Relaxed structures from a DFT study of the gas-phase ligand exchange TaH(CH3O)4 + BH3 → TaH2(CH3O)3 + BH2OCH3

They can include metastable forms and fragments. Learned potentials proposed many of the starting structures.

The reactants' complex (1 B, 4 C, 16 H, 4 O and 1 Ta atoms, singlet), relaxed in ωB97X-D3(BJ):
26
pbc="F F F"
Ta 0.222 -0.114 -0.07
C -0.779 1.809 -2.426
H -0.279 1.912 -3.403
H -1.797 1.417 -2.582
H -0.858 2.801 -1.954
O -0.038 0.937 -1.616
C -0.594 -1.106 2.861
H -1.606 -1.523 2.73
H -0.683 -0.14 3.384
H 0.004 -1.796 3.479
O 0.031 -0.934 1.619
C 2.831 1.476 -0.367
H 3.079 2.3 0.322
H 3.761 0.948 -0.634
H 2.378 1.893 -1.282
O 1.948 0.579 0.267
C 0.348 -3.125 -0.653
H -0.48 -3.646 -1.158
H 0.249 -3.257 0.438
H 1.301 -3.57 -0.984
O 0.325 -1.757 -0.997
H -0.742 1.423 0.863
B -1.911 0.999 0.618
H -2.454 1.805 -0.091
H -1.817 -0.085 -0.032
H -2.439 0.752 1.67

An intermediate (1 B, 4 C, 16 H, 4 O and 1 Ta atoms, singlet), relaxed in ωB97X-D3(BJ):
26
pbc="F F F"
Ta 0.306 0.373 0.608
C -0.799 1.867 -2.01
H -0.399 1.674 -3.02
H -1.827 1.473 -1.952
H -0.827 2.957 -1.847
O 0.018 1.26 -1.046
C -0.345 -1.43 3.16
H -0.664 -2.38 2.699
H -1.234 -0.923 3.568
H 0.357 -1.644 3.982
O 0.279 -0.619 2.203
C 3.084 1.508 -0.138
H 3.503 2.322 0.475
H 3.908 0.843 -0.448
H 2.607 1.939 -1.035
O 2.148 0.779 0.622
C -0.201 -1.765 -1.623
H -0.73 -2.709 -1.822
H 0.883 -1.929 -1.713
H -0.524 -1.004 -2.349
O -0.492 -1.351 -0.293
H -0.432 1.74 1.438
B -1.915 -0.895 0.039
H -2.53 -0.639 -0.97
H -2.444 -1.654 0.814
H -1.731 0.208 0.659
